Calculated properties

Q: What does r2SCAN give for a Si self-interstitial in β-Si3N4 (space group P63/m, hexagonal) (μ_tot(q = +3) = 1 μB, μ_tot(q = +2) = 0 μB, q = +2 in a metastable atomic configuration) (remark: one charge would lose its carrier to a band; such barriers missed their lab check, and real ones can be far lower)?
A: The classical hole capture barrier at charge +2 from the configuration coordinate diagram is 0.41 eV.

Q: What does DD-r²SCAN give for Na incorporated on the Hf sublattice in baddeleyite-type HfO2 (spin state with total moment 2 μB for defect charge +1 and 1 μB for defect charge 0) (remark: the same atoms are lower as another defect; one vibration describes it poorly; the host also self-traps holes; from an extrapolated curve; such barriers missed their lab check, and real ones can be far lower)?
A: The classical hole capture barrier at charge 0 from the configuration coordinate diagram is 0.02 eV and the activation barrier for capture of a hole at charge 0, Marcus model is 0.03 eV.

Task: estimate the r2SCAN result for Ge on N's site in wurtzite GaN (space group P63mc) (net spin 0 μB at charge +5 and 1 μB at charge +4, in a metastable form at charge +4) (remark: it has rearranged away from the named sites; the same atoms are lower as another defect; one charge is never the lowest (negative U); an unsure charge correction; from an extrapolated curve; such barriers missed their lab check, and real ones can be far lower).
Answer: classical electron capture barrier at charge +5 from the configuration coordinate diagram 0.21 eV, Marcus-theory energy barrier to electron capture, initial charge +5 0.17 eV and activation barrier for capture of a hole at charge +4, Marcus model 0.26 eV

Q: What does HSE06 give for Pd incorporated on the Zn sublattice in ZnO (spin state with total moment 2 μB for defect charge +2 and 3 μB for defect charge +1) (remark: a lower electronic state was found; one vibration describes it poorly; such barriers missed their lab check, and real ones can be far lower)?
A: The classical electron capture barrier at charge +2 from the configuration coordinate diagram is 0.24 eV and the classical hole capture barrier at charge +1 from the configuration coordinate diagram is 0.65 eV.

Task: estimate the HSE06 result for a complex of an O-site vacancy and an In-site vacancy in InGaZnO4 (space group P2/m, monoclinic) (ordered cation sublattice, sites In(6 O, d̄ = 2.19 Å) and O(3 In + 1 Zn, d̄ = 2.12 Å), M = 1 μB at q = +2 and 2 μB at q = +1, metastable state for q = +2) (remark: may be a broken-symmetry spin state; one charge is never the lowest (negative U); one charge would lose its carrier to a band; from an extrapolated curve; such barriers missed their lab check, and real ones can be far lower).
Answer: classical hole capture barrier at charge +1 from the configuration coordinate diagram 0.25 eV and activation barrier for capture of a hole at charge +1, Marcus model 0.27 eV

Task: estimate the DD-r²SCAN result for Pt incorporated on the Si sublattice in zinc-blende SiGe (chemically ordered alloy, total spin moment of 1 μ_B in the -1 charge state and 0 μ_B in the -2 charge state) (remark: the same atoms are lower as another defect; the spin is unsure; from an extrapolated curve; such barriers missed their lab check, and real ones can be far lower).
Answer: classical hole capture barrier at charge -2 from the configuration coordinate diagram 1.42 eV

Q: What does DD-r²SCAN give for a complex of an O-site vacancy and B incorporated on the Si sublattice in α-quartz SiO2 (space group P3221, trigonal) (μ_tot(q = +1) = 0 μB, μ_tot(q = 0) = 1 μB, q = 0 in a metastable atomic configuration) (remark: one vibration describes it poorly; from an extrapolated curve; such barriers missed their lab check, and real ones can be far lower)?
A: The classical electron capture barrier at charge +1 from the configuration coordinate diagram is 0.03 eV and the Marcus-theory energy barrier to electron capture, initial charge +1 is 0.00 eV.

Q: What does HISS give for Ir incorporated on the Si sublattice in 4H-SiC (space group P63mc, hexagonal) (at the h site of Si, total magnetic moment 0 μ_B for q = +1 and 1 μ_B for q = 0) (remark: from an extrapolated curve; such barriers missed their lab check, and real ones can be far lower)?
A: The classical electron capture barrier at charge +1 from the configuration coordinate diagram is 1.32 eV.

Q: What does r2SCAN give for a complex of a H interstitial and a substitutional C impurity in Ge (μ_tot(q = 0) = 1 μB, μ_tot(q = -1) = 0 μB, q = 0 in a metastable atomic configuration) (remark: it has rearranged away from the named sites; one charge would lose its carrier to a band; the carrier changes its orbital on the way; depends on the cell's size; from an extrapolated curve; such barriers missed their lab check, and real ones can be far lower)?
A: The classical electron capture barrier at charge 0 from the configuration coordinate diagram is 0.04 eV, the Marcus-theory energy barrier to electron capture, initial charge 0 is 0.09 eV, the classical hole capture barrier at charge -1 from the configuration coordinate diagram is 0.06 eV and the activation barrier for capture of a hole at charge -1, Marcus model is 0.07 eV.

Task: estimate the HSE06 result for a La-site vacancy in A-La2O3 (μ_tot(q = 0) = 1 μB, μ_tot(q = -1) = 0 μB, q = -1 in a metastable atomic configuration) (remark: the same atoms are lower as another defect; such barriers missed their lab check, and real ones can be far lower).
Answer: classical electron capture barrier at charge 0 from the configuration coordinate diagram 1.15 eV

Q: What does HSE06 give for Ru incorporated on the Zr sublattice in monoclinic ZrO2 (space group P21/c, monoclinic) (spin state with total moment 2 μB for defect charge +2 and 3 μB for defect charge +1) (remark: the spin is unsure; a lower electronic state was found; the host also self-traps holes; such barriers missed their lab check, and real ones can be far lower)?
A: The classical hole capture barrier at charge +1 from the configuration coordinate diagram is 0.13 eV.

Task: estimate the r2SCAN result for Ru incorporated on the Al sublattice in AlN (spin state with total moment 1 μB for defect charge 0 and 2 μB for defect charge -1) (remark: the spin is unsure; such barriers missed their lab check, and real ones can be far lower).
Answer: classical electron capture barrier at charge 0 from the configuration coordinate diagram 0.55 eV, Marcus-theory energy barrier to electron capture, initial charge 0 0.54 eV and activation barrier for capture of a hole at charge -1, Marcus model 2.12 eV